First-principles data

Task: estimate the rev-vdW-DF2//r2SCAN+rVV10 result for Sn(NMe2)4 adsorbed on α-cristobalite SiO2(101) with 4.9 Si-CH3 per nm² (coverage 0.61 per nm², intact) (remark: not checked against measurements; at best metastable, as a reacted form is lower in r2SCAN+rVV10).
Answer: adsorption energy (negative if bound) -0.45 eV